{"compound": "tetragonal Nb4GaSb2 (niobium gallium antimonide)", "space_group": "I4/mcm, No. 140", "system": "(101) facet, 6.7 Å thick film", "method": "DFT (r2SCAN)", "γ_surf [J/m2]": 1.81}
{"compound": "orthorhombic CrGe2 (chromium germanide)", "space_group": "Pnma, No. 62", "system": "(001) facet, 12.3 Å thick film", "method": "DFT (r2SCAN)", "remark": "doubtful", "maximum local spin moment [μB]": 3.408}